xenotime-type lutetium arsenate by LDA+U => me* 0.41 m0
Si2COS (Cc) by LAK (remark: doubtful) => me* 0.67 m0
In3AlGaN5 (Cm) by DFT-PBEsol => me* 0.07 m0
Cd2SiGeO6 (R-3) by DFT-PBEsol => me* 0.22 m0
ordered GaSe0.5S0.5 (Cm), sheet, 2-layer stack by PBE+D3(BJ) => me* 0.19 m0
Ti2CO2 (I-4m2), sheet, 2-layer stack by optB88-vdW => me* 0.48 m0
GeSb2Se4 (R3m) by r2SCAN+rVV10 (remark: doubtful) => me* 0.18 m0
Sn2GeSiO8 (P2/m) by DFT-PBEsol => me* 0.23 m0